rock salt InAs (space group Fm-3m) by GFN1-xTB (tight binding) → E − E_ZB -376.7 meV atom⁻¹
CdS (space group P63/mmc) by PET-OMAD-S (machine-learned potential) → E − E_ZB 131.7 meV atom⁻¹
rock-salt ZnS (space group Fm-3m) by GGA-PBE → E − E_ZB 318.1 meV atom⁻¹
wurtzite GaAs (space group P63mc) by rSCAN → E − E_ZB 10.60 meV atom⁻¹
NaCl-type AlAs by WC (remark: doubtful: it includes the strain energy of another functional's geometry) → E − E_ZB 212.9 meV atom⁻¹
B1 AlN by GGA-PBEsol → E − E_ZB 81.13 meV atom⁻¹
4H-SiC, P63mc configuration 1 prior to optimization by revPBE (remark: doubtful: it includes the strain energy of another functional's geometry) → E − E_ZB -0.30 meV atom⁻¹
wurtzite InSb (space group P63mc) by GGA-PBEsol → E − E_ZB 8.55 meV atom⁻¹